Simulation summary

Calculations on the aqueous equilibrium [MoO3Cl]⁻ + Cl⁻ + H2O + H⁺ ⇌ [MoO2Cl2(OH)(H2O)]⁻ with ωB97M-V/SMD//B3LYP-D4 with no outer waters and a literature proton hydration energy (remark: not checked against measurements, and ωB97M-V/SMD's mean absolute error on binding constants is 8.1 log units) yield a base-10 logarithm of the equilibrium constant at 25 °C of 0.1 and a ΔG°_rxn(25 °C) of -0.3 kJ mol⁻¹.

Calculations on the aqueous equilibrium [SiO2(OH)2]²⁻ + C6H6O2 ⇌ [SiO(C6H4O2)(OH)2]²⁻ + H2O (ligand, in any protonation state: catecholate) with PBE0-D3(BJ)/SMD//B3LYP-D4 with no outer waters (remark: not checked against measurements, and ωB97M-V/SMD's mean absolute error on binding constants is 8.1 log units) yield a base-10 logarithm of the equilibrium constant at 25 °C of 8.8.